First-principles data

crystal & space group & case & theory & average distance from each atom to its closest neighbor [Å] & z_max − z_min of the slab's atomic positions [Å] & min. internuclear distance [Å] \\
\hline
NiAs-type NiBi & P6_3/mmc & (10-10) surface, d_slab = 14.2 Å & PBEsol & 2.610 & 12.79 & 2.539 \\
delafossite CuInO2 & R-3m & (11-20) surface, 5.0 Å film & PBE & 1.907 & 3.315 & 1.815 \\